{"formula": "hydroxylated m-HfO₂(001) at a bridging OH coverage of 7.6 nm⁻²", "case": "N atom (in C8H24N4Ta; bonded to 2 C and Ta; one of 2 alike) of the adsorbed product of the step O-H* + Ta(NMe2)5 → O-Ta(NMe2)4* + HNMe2, surface coverage 0.95 nm⁻²", "xc": "r2SCAN ΔSCF on r2SCAN+rVV10 geometries", "remark": "its lab check passed, but had no case like this; the product may have lower forms", "N 1s BE (vs. E_vac of the adsorbate-free surface, one-point calibration to experiment) [eV]": 402.81}